Simulation summary

RPBE on r2SCAN geometries predicts that manganese diffusing by the vacancy mechanism in titanium silicon carbide (P63/mmc) (occupying the Si lattice site, associated with a missing Si atom) (remark: the same calculation in r2SCAN missed its lab check) has an activation energy of diffusion at a fixed vacancy concentration of 0.78 eV.
RPBE on r2SCAN geometries predicts that calcium diffusing by the vacancy mechanism in cobalt disilicide (Fm-3m) (occupying the Si lattice site, associated with a missing Si atom) (remark: the same calculation in r2SCAN missed its lab check; an upper bound) has an activation energy of diffusion at a fixed vacancy concentration of 0.16 eV.
optB86b-vdW on r2SCAN geometries gives zirconium diffusing by the vacancy mechanism in iridium oxide (P42/mnm) (occupying the Ir lattice site, associated with a missing Ir atom) (remark: the same calculation in r2SCAN missed its lab check; a structure wasn't relaxed in its final electronic state) an activation energy of diffusion at a fixed vacancy concentration of 4.49 eV.
DFT-r2SCAN gives Zn migration by the vacancy mechanism in ZrC (Fm-3m) (on C's site, paired with a vacancy of C) (remark: this method missed its lab check) an activation energy of diffusion at a fixed vacancy concentration of 3.15 eV.
optB86b-vdW on r2SCAN geometries gives Fe migration by the vacancy mechanism in Ta2C (P-3m1) (on Ta's site, paired with a vacancy of Ta) (remark: the same calculation in r2SCAN missed its lab check) an activation energy of diffusion at a fixed vacancy concentration of 2.25 eV.
PBEsol on r2SCAN geometries predicts that Re migration by the vacancy mechanism in MoSi2 (I4/mmm) (on Mo's site, paired with a vacancy of Mo) (remark: the same calculation in r2SCAN missed its lab check; may not be converged with the cell's size; a structure wasn't relaxed in its final electronic state; an upper bound) has an activation energy of diffusion at a fixed vacancy concentration of 6.26 eV.
RPBE on r2SCAN geometries gives lithium diffusing by the vacancy mechanism in intermetallic Ni2Al3 (P-3m1) (occupying the Al lattice site, associated with a missing Al atom) (remark: the same calculation in r2SCAN missed its lab check; an upper bound) an activation energy of diffusion at a fixed vacancy concentration of 0.69 eV.
PBEsol on r2SCAN geometries gives silicon diffusing by the vacancy mechanism in rhodium aluminide (Pm-3m) (initial configuration Si on Rh site plus V(Rh), ground-state pair has Si shifted to the Al site) (remark: the same calculation in r2SCAN missed its lab check; an upper bound) an activation energy of diffusion at a fixed vacancy concentration of 2.77 eV.